PBEsol run on Mg1 Pb3 S2 Se2 [R3m, No. 160], (11-20) facet, 6.2 Å film finished: surface energy = 0.56 J/m2
SOGGA run on C1 Hf2 Sb1 [R-3m, No. 166], (11-20) facet, 8.5 Å film (remark: doubtful: it includes the strain energy of another functional's geometry) finished: surface energy = 2.09 J/m2
r²SCAN+rVV10 run on Cs2 Ni1 Po2 [Immm, No. 71], (010) facet, 8.4 Å film (remark: doubtful: it includes the strain energy of another functional's geometry) finished: surface energy = 0.39 J/m2
vdW-DF-cx run on I1 O5 Sr2 [C2, No. 5], (100) facet, 13.6 Å film (remark: doubtful: it includes the strain energy of another functional's geometry) finished: surface energy = 1.06 J/m2
HSE06 run on IrPtGe2 [P21/m], (001) surface, 12.4 Å film (remark: doubtful: it includes the strain energy of another functional's geometry) finished: surface energy = 1.72 J/m2
r²SCAN+SOC run on Ca2HgSn [Fm-3m], (110) surface, 16.0 Å film finished: surface energy = 0.67 J/m2
PET-OMat-S (machine-learned potential) run on K1 Te1 [P63/mmc, No. 194], (11-20) facet, 13.9 Å film finished: surface energy = 0.22 J/m2
PET-OMat-S (machine-learned potential) run on Ca1 Cu4 Zn2 [I4/mmm, No. 139], (101) facet, 11.7 Å film finished: surface energy = 1.20 J/m2
LDA run on Ca5 Mg1 S6 [C2/m, No. 12], (010) facet, 17.7 Å film (remark: doubtful: it includes the strain energy of another functional's geometry) finished: surface energy = 1.06 J/m2
r²SCAN run on Ga1 Pd2 Rh1 Sc4 [R-3m, No. 166], (10-10) facet, 6.7 Å film finished: surface energy = 1.55 J/m2
r²SCAN+SOC run on Ba2 Cu1 Zn1 [R3m, No. 160], (11-20) facet, 4.5 Å film (remark: doubtful: it includes the strain energy of another functional's geometry) finished: surface energy = 0.49 J/m2
r²SCAN+SOC run on N1 Sn1 Y2 [P63/mmc, No. 194], (10-10) facet, 15.1 Å film (remark: doubtful: it includes the strain energy of another functional's geometry) finished: surface energy = 1.50 J/m2